Simulation summary

Q: What does SevenNet-0 (machine-learned potential) give for ordered CoNiGe₀.₅Si₁.₅ [Pm] (remark: without LO-TO splitting)?
A: The highest optical phonon frequency at Γ is 374 cm^-1.